Calculated properties

Task: estimate the r²SCAN result for an O atom (bonded to 2 In and 1 Ga; 2.90 Å from the defect) at interstitial H (charge +1; as a hydroxyl; nearest metals Ga at 2.5 Å, In at 2.7 Å, Ga at 2.9 Å, Ga at 3.2 Å and In at 3.2 Å) in amorphous In-Ga oxide (In:Ga = 3:1) (remark: not checked against measurements; a learned potential made the glass; without the cell's charged background, about 0.2 eV higher per unit of positive charge; with the core hole its sign may differ).
Answer: initial-state O 1s binding-energy shift (relative to its element's mean in the defect-free film) 0.19 eV and initial-state O 1s binding-energy shift (relative to the same atom without the defect) 0.36 eV

Task: estimate the optB88-vdW//rev-vdW-DF2 result for the reaction Al(N(CH3)2)2(iPr-amd)* → Al(N(CH3)2)2* + iPr-amd* on Al/Co-terminated CoAl(110) (iPr-amd: N,N'-diisopropylacetamidinate) (remark: the same calculation in rev-vdW-DF2 missed its lab check).
Answer: activation barrier from the adsorbed reactant 0.24 eV and energy of the transition state relative to the gas-phase reactant -1.90 eV

Q: What does r²SCAN give for single hydrogen atom at an oxygen vacancy site in a-InGaZnO4 (charge -1, with H bonded to Ga at 1.69 Å, In at 1.98 Å, and 2.40 Å from the nearest O) (remark: a learned potential made the glass; this method's wavenumbers just missed their lab check)?
A: The highest harmonic wavenumber of H is 1593 cm-1 and the Bader charge of H is -0.51 e.

Task: estimate the r2SCAN+rVV10 result for a free-standing (100) film of 4 cation layers cut from body-centred tetragonal (P42/mnm) ZnO (indexed on a 5.5 × 5.5 × 3.3 Å cell, bare) (remark: not checked against measurements).
Answer: surface stress along the cell's 3.25 Å edge (positive if tensile) -1.12 N/m, surface stress perpendicular to the cell's 3.25 Å edge (positive if tensile) -1.33 N/m and magnitude of the shear surface stress along the cell's 3.25 Å edge 0.00 N/m

Task: estimate the HSE result for interstitial Zr in diamond cubic silicon (charge +1, spin 3/2, about Td symmetry, nucleus: Si with 4 Si at 2.35 to 2.36 Å, 8.06 Å from the atom with the most spin, mean of 24 alike) (remark: the isotropic part lacks core polarization).
Answer: principal ²⁹Si hyperfine value (smallest in size) -1.99 MHz, principal ²⁹Si hyperfine value (middle in size) -2.02 MHz and principal ²⁹Si hyperfine value (largest in size) -2.21 MHz

Task: estimate the rev-vdW-DF2//r2SCAN+rVV10 result for the reaction Co* + 2 Cl* + C2H6(g) → Co vacancy + CoCl(C2H5)(g) + HCl(g) at a top Co atom (originally bonded to 5 Cl) on CoCl2 (10-14) surface (1.49 nm² cell) (remark: r2SCAN+rVV10 missed its lab check on which materials etch; another spin state is close in energy).
Answer: overall reaction energy per atom removed 3.98 eV

Task: estimate the PBEsol ΔSCF on r2SCAN+rVV10 geometries result for a surface Al atom (bonded to 3 O, and to O of the adsorbate; 0.3 Å above the adsorbate-free surface's top heavy atom) beside reacted hexafluoroacetylacetone (enol) (split into C5HF6O2 (on Al) and H (on O)) on clean (0001)-oriented α-Al2O3 surface (coverage 0.73 per nm²) (remark: its lab check passed, but had no case like this; other products may be lower).
Answer: core-level Al 2p3/2 binding-energy shift (relative to the substrate's own line) 0.31 eV

Task: estimate the HSE06 (relaxed in HSE06) result for hydrogen interstitial defect in a-In-Zn-O, In/Zn = 5/1 (174-atom sample no. 2, Fermi level at the conduction band minimum, against ½H2) (remark: a learned potential made the glass; not checked against measurements).
Answer: formation energy at the most stable site (charge +1) -1.55 eV, formation energy at the most stable site (charge -1, counting only the hydride at -1) 1.20 eV and formation energy at the most stable site (charge -1, as a hydroxyl beside two trapped electrons) 0.28 eV